Simulation summary

formula	symmetry	method	remark	lattice constant c [Å]
NbSiC2	P3m1	PBE	doubtful	11.01